Computed values

* trigonal Al6Cu3Rh in P3m1, No. 156: DFT-PBEsol (remark: without LO-TO splitting) maximum zone-center phonon frequency (no LO-TO splitting) 373 cm-1
* orthorhombic Ni5Co4Fe3 in Pmm2, No. 25, (001) in-plane biaxial strain of +0.5%: DFT-PBEsol net magnetic moment μ 1.44 μB per atom
* orthorhombic MoReNb4 in Cmmm, No. 65, at 3 gigapascals: DFT-r2SCAN V/N 16.7 Å^3/atom
* Zn3Sn2Se2Te3 in C2/m: PET-OMat-S (machine-learned potential) V/N 26.3 Å^3/atom
* Hf2Cr3Fe in R-3m: MACE-MPA-0 (machine-learned potential) enthalpy of formation -0.15 eV per atom
* MgCN2 in R-3m, -1% uniaxial strain along [0001]: evGW0@r2SCAN computed E_g^dir 6.915 eV
* CsCaSbCl6 in P312: HSE06+BSE median photon energy of the optical transitions 6.781 eV
* hexagonal MnMg6As2 in P-62m, No. 189, ordered, space group P-62m, 42% unlike pairs: DFT-HSE06 (remark: not the ground state) density of states within about 0.4 eV of the Fermi energy 0.221 states/eV per atom, spin polarisation of the electronic states near the Fermi level -4.00 %, largest single-site spin moment (m_max) 4.238 μ_B
* LuAuAg in I4mm: DFT-PBEsol Debye temperature from elastic constants 225.7 K
* trigonal CuBaO6I in P-31m, No. 162: DFT-r2SCAN computed energy gap 0.00 eV
* tetragonal Pt5Pd4Fe4 in I4/m, No. 87, cell parameters taken from Fe4Pd4Ni5: DFT-PBEsol net magnetic moment μ 1.06 μB per atom
* monoclinic C8H18As2O4 in C2/m, No. 12, at 4 gigapascals: r2SCAN+D3(BJ) electron effective mass m* 2.66 m₀
* C6H4F4Br2P2 in P-1, at 3 GPa: HSE06+D3 distance from C to its farthest first-shell neighbor 1.341 Å, volume strain ε_V -18.89 %
* monoclinic Ge2BiO3 in C2/m, No. 12: r2SCAN+rVV10 V/N 16.8 Å^3/atom
* orthorhombic Ni2Mn in Cmcm, No. 63: MACE-MPA-0 (machine-learned potential) (remark: not the ground state) enthalpy of formation -0.04 eV per atom
* tetragonal GaSr2BaO4F in I4/mcm, No. 140: DFT-HSE06 cell parameter a 6.915 Å, unit-cell parameter c 11.44 Å, ρ 5.649 g/cm^3, mean nearest-neighbour distance 2.186 Å